Calculated properties

Crystal, Symmetry, Case, Theory, Remark, Top optical phonon [cm⁻¹]
Ga3NSb2, "I-4m2, no. 119", using the In3NSb2 cell parameters, PBEsol, without LO-TO splitting, 289
Zr3Ti3Al2Si, "P-62m, no. 189", -, PBEsol, without LO-TO splitting, 390
MgYZn4, "P6/mmm, no. 191", -, PBEsol, without LO-TO splitting, 245
Hf4AgCu, "P4/mmm, no. 123", -, HSE06, without LO-TO splitting, 164
Cd4Zn2Se3STe2, "C2, no. 5", -, SevenNet-l3i5 (machine-learned potential), without LO-TO splitting, 247
YScIn2N4, "C2/m, no. 12", "biaxial ε_∥ = -1.2%, (001) plane", PBEsol, without LO-TO splitting, 586
In2GaPSb2, "P3m1, no. 156", -, r2SCAN, without LO-TO splitting, 314
Ba2IrO4, "I4/mmm, no. 139", "(110) in-plane biaxial strain of +1%, no out-of-plane cell relaxation", r2SCAN, without LO-TO splitting, 526